The reaction N-H* + ZnEt2 → N-ZnEt* + C2H6 (first ligand exchange) on aminated monoclinic HfO2(001), with 3.8 bridging NH2 and 3.8 bridging OH per nm² (simulation box cross-sectional area: 1.06 nm2) was studied in r²SCAN+rVV10, where its TS bond length of the new H-C bond equals 1.40 Å, its TS bond length of the new Zn-N bond equals 2.28 Å, its saddle-point distance R(N···H) of the bond broken in the reaction equals 1.41 Å, its saddle-point distance R(Zn···C) of the bond broken in the reaction equals 2.19 Å and its lower limit of the transition-state imaginary vibrational frequency equals 1363 cm-1. The reaction Y-O-H* + LaCp3 → Y-O-La(C5H5)2* + CpH (next cycle's ligand exchange; following O-H* + YCp3 → O-Y(C5H5)2* + CpH and then O-Y(C5H5)2* + H2O → O-Y(C5H5)(OH)* + CpH and then O-Y(C5H5)(OH)* + H2O → O-Y(OH)2* + CpH; the grafted Y is bonded to three O and one OH of the surface) on OH-terminated α-cristobalite SiO2(101) with 4.9 OH nm⁻² as single silanols (simulation box cross-sectional area: 1.63 nm2) was studied in r²SCAN+rVV10 (remark: a surface group had already gained or lost an atom, unlike in the equation; the starting fragment isn't quite the equation's), where its TS bond length of the new H-C bond equals 1.26 Å, its TS bond length of the new La-O bond equals 2.24 Å, its saddle-point distance R(O···H) of the bond broken in the reaction equals 1.45 Å, its La-C distance at the transition state (a bond that the reaction breaks, shortest of 5) equals 3.01 Å, its La-C distance at the transition state (a bond that the reaction breaks, longest of 5) equals 3.06 Å and its lower limit of the transition-state imaginary vibrational frequency equals 672 cm-1. The reaction O-AlEt2* + H2O → O-AlEt(OH)* + C2H6 (co-reactant's ligand exchange; following O-H* + AlEt3 → O-AlEt2* + C2H6; the grafted Al is bonded to two O of the surface) on monoclinic ZrO2(-111) hydroxylated to 4.5 bridging OH/nm² (simulation box cross-sectional area: 1.33 nm2) was studied in r²SCAN+rVV10, where its TS bond length of the new H-C bond equals 1.46 Å, its TS bond length of the new Al-O bond equals 1.94 Å, its saddle-point distance R(O···H) of the bond broken in the reaction equals 1.18 Å, its saddle-point distance R(Al···C) of the bond broken in the reaction equals 2.24 Å and its lower limit of the transition-state imaginary vibrational frequency equals 975 cm-1.